DFT results

## Ti3CrPd12 (P4/mmm)
DFT-r2SCAN results
maximum spin moment within an atomic sphere: 3.53 μB